DFT results

formula  method  remark  activation barrier with respect to the separately adsorbed reactants [eV]
reaction of adsorbed cyclo[CCH(O)CH₂CH₂CHCHCH₂CH₂] with adsorbed O to adsorbed cyclo[CCH(O)CH₂CH₂CCHCH₂CH₂] and OH on Ir(100)  optB88-vdW//rev-vdW-DF2  the same calculation in rev-vdW-DF2 missed its lab check  1.35
reaction Rh(CH₂CHCH₂)(CO)₂* + H* → Rh(CO)₂* + CH₃CHCH₂* on the Rh(100) surface  RPBE//rev-vdW-DF2  the saddle is only one stage's, and another may be higher; DFT didn't follow the whole path  0.69